* PNO (Cc), +3% biaxial strain in the (001) plane, other dimensions held: DFT-PBEsol energy relative to the unstrained cell 6.170 meV/atom, mean in-plane stress, positive in tension 2.680 GPa
* B4P3Sb (P3m1), +1% uniaxial strain parallel to [1-100]: BEEF-vdW energy relative to the unstrained cell 1.275 meV/atom, uniaxial stress, positive in tension 3.105 GPa
* GaIn2Y6P3 (C2/m), -0.5% equibiaxial strain in (010): PET-OMat-S (machine-learned potential) energy relative to the unstrained cell 0.467 meV/atom, mean in-plane stress, positive in tension -0.575 GPa
* MoNb5 (Cmmm), -3.6% uniaxial strain parallel to [010]: DFT-PBEsol (remark: doubtful) energy relative to the unstrained cell 4.094 meV/atom
* alpha-PbO2-type germania, [010], [100] shear strain component = +4.5%: r²SCAN+D3(BJ)-ATM energy relative to the unstrained cell 10.32 meV/atom, shear stress 8.040 GPa
* TiSc4O8 (C2/m), (010) plane strained biaxially by +1.5%, remaining dimensions unchanged: rigid-ion Morse (force field) (remark: doubtful: it relaxed to a cell whose proportions differ from the given one's by over 8%) energy relative to the unstrained cell 5.788 meV/atom, mean in-plane stress, positive in tension 4.573 GPa
* Al2Bi2BaO7 (R32), +0.75% equibiaxial strain in (0001): AM05 energy relative to the unstrained cell 0.794 meV/atom, mean in-plane stress, positive in tension 0.927 GPa
* rock-salt indium monotelluride, +2.4% equibiaxial strain in (111): rSCAN (remark: doubtful) energy relative to the unstrained cell 6.678 meV/atom
* Zn2Cd3MgSe6 (P3m1), +2.4% equibiaxial strain in (11-20): PET-OMat-S (machine-learned potential) energy relative to the unstrained cell 7.420 meV/atom, mean in-plane stress, positive in tension 1.808 GPa
* TlY2CsSe4 (P-6m2), uniaxial ε_[0001] = +1%, ε⊥ = 0: DFT-PBEsol energy relative to the unstrained cell 0.706 meV/atom, uniaxial stress, positive in tension 0.764 GPa
* YSH (P6_3/mmc), -2% equibiaxial strain in (11-20): DFT-r2SCAN energy relative to the unstrained cell 8.509 meV/atom, mean in-plane stress, positive in tension -4.653 GPa
* GaAl2In3Sb6 (P31m), +1.5% equibiaxial strain in (0001): DFT-PBEsol energy relative to the unstrained cell 4.383 meV/atom, mean in-plane stress, positive in tension 1.440 GPa
* mercuric telluride (HgTe) (F-43m), +2% uniaxial strain parallel to [111]: DFT-HSE06 energy relative to the unstrained cell 1.919 meV/atom, uniaxial stress, positive in tension 1.129 GPa
* Zn4HgSSe4 (R3m), (10-10) plane strained biaxially by +1%, remaining dimensions unchanged: Stillinger-Weber (force field) energy relative to the unstrained cell 2.192 meV/atom, mean in-plane stress, positive in tension 1.499 GPa
* rhombohedral LAO, uniaxial ε_[0001] = +1.6%, ε⊥ = 0: DFT-r2SCAN energy relative to the unstrained cell 3.615 meV/atom, uniaxial stress, positive in tension 6.519 GPa
* beryllia (BeO) (F-43m), -1.5% equibiaxial strain in (001): PET-OMat-S (machine-learned potential) energy relative to the unstrained cell 3.560 meV/atom, mean in-plane stress, positive in tension -5.477 GPa
* silicon phosphide (SiP) (P-3m1), -1% equibiaxial strain in (0001): DFT (LDA) energy relative to the unstrained cell 2.366 meV/atom, mean in-plane stress, positive in tension -1.945 GPa
* Cd2Pb4Se5Te (P-3m1), -0.75% equibiaxial strain in (0001): DFT-r2SCAN energy relative to the unstrained cell 0.820 meV/atom, mean in-plane stress, positive in tension -0.629 GPa
* D03 trimanganese silicide, -2.4% uniaxial strain parallel to [001]: DFT-r2SCAN (remark: doubtful) energy relative to the unstrained cell 4.928 meV/atom, uniaxial stress, positive in tension -6.160 GPa
* SnZnCdSe4 (I-4), (001) plane strained biaxially by +2%, remaining dimensions unchanged: PET-MAD-S 1.6 (machine-learned potential) energy relative to the unstrained cell 4.783 meV/atom, mean in-plane stress, positive in tension 1.328 GPa
* CuAgAl2C2O2Cl8 (P1), +0.75% uniaxial strain along [010]: rVV10 energy relative to the unstrained cell 0.114 meV/atom, uniaxial stress, positive in tension 0.200 GPa
* magnesia (MgO), +0.75% uniaxial strain parallel to [111]: PET-OMat-S (machine-learned potential) energy relative to the unstrained cell 0.557 meV/atom, uniaxial stress, positive in tension 2.438 GPa
* PtLaSi (I4_1md), -1.5% equibiaxial strain in (001): vdW-DF-cx (remark: doubtful) energy relative to the unstrained cell 4.772 meV/atom
* Al2GaN3 (I4/mmm), +0.8% equibiaxial strain in (001): DFT-PBEsol energy relative to the unstrained cell 1.474 meV/atom, mean in-plane stress, positive in tension 3.440 GPa